Simulation summary

- Hf3VC4 in Pm-3m, neutral C vacancy (next to 6 Hf), 32-atom cell, from the pure elements: DFT (r2SCAN) defect formation enthalpy ΔH_f 2.11 eV